Formula; Space group; System; Functional; Remark; Total magnetic moment per atom [μB/atom]; experiment
monoclinic Co₅Ru₂; C2/m; -; r2SCAN; -; 1.53; -
orthorhombic ScTi₂As; Cmcm; -; WC; -; 0.21; -
trigonal VSn₄S₆Se₄; P3m1; -; rVV10; -; 0.07; -
HfFe4Zr; F-43m; -1% uniaxial strain along [001]; PBEsol; -; 0.97; -
Rb2CuBrCl2I; Amm2; -; PBEsol; "not the ground state; doubtful: two programs disagree under PBEsol"; 0.14; -
tetragonal YbFeIn₅; P4/mmm; -; SCAN+rVV10; "not the ground state; 4f moments left out"; 0.28; -
orthorhombic Hf₂TiCrN₄; Imma; -; PBEsol; -; 0.13; -
tetragonal MnIr₄Al₅; P4/mmm; -; r2SCAN; -; 0.21; -
cubic ZrRuMnAl; F4̄3m; -; r2SCAN; -; 0.87; -
orthorhombic Fe₄CoNi₂; Fmm2; biaxially strained by +3% in the (001) plane; N12; -; 1.83; -
orthorhombic Co₃Ni₇; Amm2; +2% axial strain in the [100] direction; r2SCAN; -; 1.05; -
hexagonal RhCo₃; P6̄m2; -0.5% axial strain in the [0001] direction; PBEsol; -; 1.38; -
cubic iron; Fm3̄m; -; AM05; doubtful; 0.33; Fe (Im-3m): saturation moment per atom 2.22 μB (bulk)
Ni5PtAl2; I4/mmm; -; r2SCAN; -; 0.23; -
alpha-O; C2/m; started as C2/c; HSE06+D3; -; 1.00; -
SrCoNiP2; F222; I-4m2 order; SCAN+rVV10; -; 0.30; -